Calculated properties

a single Au adatom on bare tetragonal W2N(001), of the β-Mo2N type, unreacted with the surface; DFT (PBEsol) (remark: the same calculation in r2SCAN+rVV10 missed its lab check; the surface is metastable, as it has a lower form); single-atom adsorption strength relative to the gas-phase atom (higher = more strongly bound): 4.20 eV
the aqueous cleavage of the Si-Si bond of Si(SiH3)2(OH)-SiH3 (a cluster model of silicon) by F⁻, 4 further explicit waters, etchant at 1 mol/L, an alternative to the lowest path found, associative path; ωB97M-V/C-PCM//B3LYP-D4 (remark: this method missed its lab check); largest free energy barrier at 25 °C measured from the reactants or any preceding minimum: 63.5 kJ/mol
the gas-phase reaction SbH2(SMe) → SbH + MeSH; transition-state theory on PBE0-D3(BJ) (remark: not checked against measurements; the products need a change of spin); log10 k∞ (s⁻¹) at 200 °C: -3.0; log10 k∞ (s⁻¹) at 300 °C: -0.1; log10 k∞ (s⁻¹) at 400 °C: 1.9
gas-phase dissociation Fe(C2Me2)(CO)3 → Fe(CO)3 + MeC≡CMe, C2Me2: 2-butyne; r²SCAN-D4//ωB97X-D3(BJ) (remark: not checked against measurements; the double hybrid and the other functionals disagree); bond dissociation energy at 0 K: 2.11 eV
vacant N site close to the coherent, pseudomorphic Al₀.₂₅Ga₀.₇₅N/GaN(0001) interface, 0.9 Å into the GaN from interface 2, the N face, (000-1), of GaN against Al0.25Ga0.75N, at a site bonded to 1 Al + 3 Ga, Fermi level at the VBM of GaN, against N2 molecules; HSE06 hybrid DFT (remark: one site in one model; not checked against measurements); ΔHf (q = +3): 0.38 eV; ΔHf (q = +2): 1.00 eV; ΔHf (q = +1): 1.44 eV; ΔHf (q = 0): 4.63 eV; ΔHf (q = -1): 7.96 eV
Mo(OH)* → MoO* + H* on the Si-terminated Mo₅Si₃(110) surface; rev-vdW-DF2 (remark: this method missed its lab check; the barrier may be too low, as DFT didn't follow the whole path); energy barrier for the surface reaction from the adsorbed initial state: 1.08 eV
gaseous PH2(NH2)⁺, doublet, cation of: aminophosphine; ωB97X-D3(BJ); zero-point energy correction: 1.199 eV; lowest harmonic wavenumber ν̃_min: 395 cm-1; maximum harmonic vibrational wavenumber: 3634 cm-1
reaction AlH3(N(CH3)3)* → AlH3* + N(CH3)3* on Ir(111) precovered with 11.6 F per nm², slab cell with a surface area of 1.03 nm²; r²SCAN+rVV10//rev-vdW-DF2 (remark: the same calculation in rev-vdW-DF2 missed its lab check on clean surfaces' barriers; it may split as it lands; only an estimate, as no saddle converged); energy barrier for the surface reaction from the adsorbed initial state: 3.23 eV
shorted metal-ferroelectric-metal structure of Pca2_1 Hf₀.₅Zr₀.₅O₂(001) with Ti-terminated TiN(111) as top and bottom electrodes, 8 cation planes thick, ordered alloy, rock-salt TiN strained to fit the film, abrupt single-domain model, polarization counted from cubic fluorite, with Ti in place of all the outermost cations at its top interface; TASK on r²SCAN+rVV10 geometries (remark: not checked against measurements; sensitive to spin; such voltages were far off in lab checks, mostly with the wrong sign); built-in bias Vbi (TE minus BE electron barrier, D = 0): 0.29 V
CoSi₂ (cobalt silicide), B step edge (close-packed, triangular microfacet) on the (111) face, fluorite structure, unreconstructed, full Si-Co-Si trilayer termination, stoichiometric single-layer step on vicinal (221), terrace width 10.8 Å, most stable edge in PBEsol at midpoint chemical potentials, lowest-coordinated edge atom 6-fold Co; LDA on rescaled PBEsol geometries (remark: rough, as it depends on the slab's thickness; such dipoles came out smaller than the few measured ones); step dipole per period along the edge (positive values lower the work function): 0.116 D
CH₃N(CH₃)CH₂C(CH₂)O_ads on copper (111); RPBE//rev-vdW-DF2 (remark: the same calculation in rev-vdW-DF2 missed its lab check); E_form using CH₄, H₂O, NH₃ and H₂ gases as references: 7.65 eV
adsorbate-free Mo (110) facet, N atom (bonded to 2 C and Si, and to Mo of the surface) of intact adsorbed SiMe3(NMe2), adsorbate coverage of 0.89 per nm²; PBEsol ΔSCF on r²SCAN+rVV10 geometries (remark: not checked against measurements; at best metastable, as a reacted form is lower); N 1s core-electron binding energy shift (ΔCEBE) from N with 2 C and one Si as bonded neighbours in an isolated DMATMS molecule, adsorbate-free work function added: 0.59 eV
W [#229], vacancy-mediated nickel diffusion, substitutional on the W site, paired with V_W; optB86b-vdW on r²SCAN geometries (remark: not checked against measurements); 3D migration barrier: 1.59 eV; E_saddle,max (solute hops) − E_min (solute–vacancy pair): 0.62 eV; solute–vacancy binding energy (positive = attractive): 0.22 eV
an extra Cu atom in organosilicate glass (SiCOH) with two methyl groups to three Si, charge 0, mean over cells' lowest sites; r2SCAN meta-GGA (remark: not checked against measurements; the glass is a bond-switching model); E_sol vs. bulk Cu: 3.43 eV; E_sol vs. isolated Cu atom: -0.46 eV
4H-SiC(0001), with one H on each top Si atom, after adsorbing 12.2 H per nm², 0.98 nm² cell; RPBE//r²SCAN+rVV10 (remark: a rebuilt layer, which a real surface needn't reach; on the hexagonally stacked one of this polytype's two terraces; r2SCAN+rVV10 missed its lab check on level shifts); modification-induced vacuum level shift, measured against the potential deep inside the slab: -0.31 eV
a-Si₃N₄ with an areal density of 4.3 per nm² for NH₂ and 4.3 per nm² for NH, WCl5 adsorbed on a full inhibitor layer of acetic acid (bound by AcOH + NH2* → C2H3O2* + NH3; 4.3 per nm²), in-plane cell area 1.16 nm²; transition-state theory on HSE06-D3(BJ)//r²SCAN+rVV10 (remark: not checked against measurements; one patch of a glass that a learned potential made; the slab has a lower form; with estimated vibrations); Arrhenius Ea for molecular desorption at 400 °C: 0.96 eV; log10 of the rate coefficient for molecular desorption in s⁻¹ at 250 °C: 8.2; log10 of the rate coefficient for molecular desorption in s⁻¹ at 400 °C: 10.3; log10 of the rate coefficient for molecular desorption in s⁻¹ at 550 °C: 11.6
a Si dangling bond (backed by two N and one O) near the interface of Si4O5N2 on Si(001), 1.9 Å into the amorphous Si4O5N2 from interface 1, total charge 0, reaction: Si• + HF → Si-F + H; r²SCAN+rVV10 (remark: one path at one site in one model; the bonds that change differ from those named; the released atom ends up bonded, not free; may include a change elsewhere in the stack; not checked against measurements); relative energy of the initial state (zero: separated neutral dangling bond and HF gas molecule): -0.52 eV; ΔETS vs. DB⁰ + HF(g): 0.46 eV; reaction energy from isolated reactants to isolated products: -0.90 eV
Sc-substituted polar orthorhombic ZrO₂ with Sc on 6.25% of cation sites and 1.56% of the O sites vacant to compensate it, (001) layer strained biaxially by +3%, random alloy modelled by a single Zr₃₀Sc₂O₆₃ SQS, no domain walls, long axis as 1 and polarization direction as 3, fluorite taken as the nonpolar reference; DFT-LDA (remark: not checked against measurements); e33: -2.41 C/m²; e31: -2.71 C/m²; e32: -2.02 C/m²; e15: -0.55 C/m²; e24: 0.50 C/m²
gaseous WF6(SMe2), name: (dimethyl sulfide)hexafluorotungsten; binary-encounter-Bethe (BEB) theory on Hartree-Fock orbitals with an ωB97M-V threshold (remark: not checked against measurements; Hartree-Fock's electronic state may differ from DFT's); total electron ionization cross section at 100 eV: 16.6 Å²; total electron ionization cross section at 200 eV: 14.8 Å²; total electron ionization cross section at 500 eV: 9.54 Å²; total electron ionization cross section at 1000 eV: 6.01 Å²
OH-terminated amorphous Al₂O₃ (7.2 OH nm⁻²), reaction O-H* + Hf(NMe2)4 → O-Hf(NMe2)3* + HNMe2 (Hf(NMe2)4 = tetrakis(dimethylamido)hafnium) at a full inhibitor layer of aniline (bound by aniline + OH* → C6H6N* + H2O; 4.5 per nm²), at a gas pressure of 10 Pa, in a 1.11 nm² simulation cell; transition-state theory on ωB97M-V//r²SCAN+rVV10 (remark: not checked against measurements; from a constrained structure, not a true saddle; one patch of a glass that a learned potential made; the slab has a lower form; with estimated vibrations); log10 of the surface reaction rate constant relative to the adsorbed state, k in s⁻¹, T = 250 °C: -84.4
wurtzite GaN, defect pair of a hydrogen interstitial and an arsenic-on-nitrogen substitution, charge -1, Cs symmetry, local vibrational mode: the highest of 3, mainly a stretch of Ga-H; r2SCAN meta-GGA; KE(defect H)/KE(mode): 0.98; tilt of the defect H atom's oscillation direction away from the c-axis: 71 °
amorphous In-Ga-Zn-O (In:Ga:Zn = 4:1:1), O atom (of a hydroxyl; neighbours In at 2.06 Å (which has 5 O), In at 2.12 Å (6 O); H at 0.974 Å; 0.97 Å from the defect) at interstitial H (charge -1; as a hydroxyl; nearest metals Zn at 2.2 Å, In at 2.4 Å, In at 2.6 Å, Ga at 2.7 Å and Zn at 3.2 Å); HSE06 on r²SCAN geometries (remark: such values missed their lab check; a learned potential made the glass; the structure isn't a minimum in HSE06; metals trap two of the electrons, and in HSE06 such forms are almost never as stable as charge +1; includes a lasting rearrangement of the glass); ¹⁷O quadrupolar coupling constant C_Q: 6.93 MHz; EFG asymmetry parameter η: 0.63
NbCl₂⁻ formation by electron attachment to gas-phase NbOCl₂ with loss of a neutral oxygen atom; B2GP-PLYP-D3(BJ)//ωB97X-D3(BJ) (remark: not checked against measurements; a ground state's spin is unsure); minimum energy thermochemically required for the reaction at 0 K: 6.21 eV
methylated amorphous SiO2 (a model of SiOCH), with 2.8 Si-CH3 and 1.4 OH per nm², reaction O-H* + Ru(EtCp)2 → O-Ru(EtCp)* + EtCpH (Ru(EtCp)2 = bis(ethylcyclopentadienyl)ruthenium) at a full inhibitor layer of (dimethylamino)dimethyl(3,3,3-trifluoropropyl)silane (bound by SiMe2(C2H4CF3)(NMe2) + H* → SiC5H10F3* + C2H7N; 0.7 per nm²), 1.45 nm² cell, gas at 10 Pa; transition-state theory on optB88-vdW//r²SCAN+rVV10 (remark: not checked against measurements; an unconfirmed saddle; includes a rearrangement of the surface; one patch of a glass that a learned potential made; the slab may have a lower form; with estimated vibrations); kB T² d ln k/dT for the reaction from the adsorbed state at 250 °C: 2.35 eV; log10 of the surface reaction rate constant relative to the adsorbed state, k in s⁻¹, T = 250 °C: -9.5; decadic logarithm of the reverse reaction rate constant, k in s⁻¹, at 250 °C: 6.4; log10 of the reactive sticking probability at 250 °C: -20.1